Calculated properties

B4 ZnO, V_Zn–Cu_Zn pair, charge -2, spin 1/2, about Cs symmetry, nucleus: Zn with 4 O at 1.94 to 1.97 Å, 3.29 Å from the atom with the most spin / HSE06 (remark: the isotropic part lacks core polarization) / ⁶⁷Zn principal hyperfine coupling constant (smallest in magnitude): -0.82 MHz / intermediate-magnitude principal value of the ⁶⁷Zn hyperfine tensor: -1.35 MHz / largest-magnitude principal value of the ⁶⁷Zn hyperfine tensor: -1.44 MHz
monoclinic InGaZnO4 [#10], F_i–F_O pair, Ga and Zn ordered in rows, charge +2, spin 1, on the O site with 2 Ga and 2 Zn at a mean 1.99 Å, about C1 symmetry, nucleus: Zn with 5 O at 1.96 to 2.13 Å, 5.05 Å from the atom with the most spin / HSE06 (remark: the defect's images may have set the spin's place; the isotropic part lacks core polarization) / ⁶⁷Zn principal hyperfine coupling constant (smallest in magnitude): -12.4 MHz / intermediate-magnitude principal value of the ⁶⁷Zn hyperfine tensor: -13.9 MHz / largest-magnitude principal value of the ⁶⁷Zn hyperfine tensor: -15.0 MHz